DFT results

transition-state theory on rev-vdW-DF2//r2SCAN+rVV10 (no better than guessing on published processes) run on clean TiN(100) slab versus an a-Si₃N₄ slab with mixed termination (4.3 NH₂ + 4.3 NH per nm²), initial uptake of RuO4 after the inhibitor trimethoxy(propyl)silane (100 Pa; a full layer wherever it stays), precursor at 10 Pa (remark: this method missed its lab check on sticking probabilities; first steps on ideal surfaces, not a film's selectivity; one patch of a glass that a learned potential made; the slab has a lower form; this approach missed its lab check on selectivity) finished: orders of magnitude in uptake-rate ratio, TiN(100) over Si₃N₄, at 150 °C = 9.5, orders of magnitude in uptake-rate ratio, TiN(100) over Si₃N₄, at 250 °C = 9.0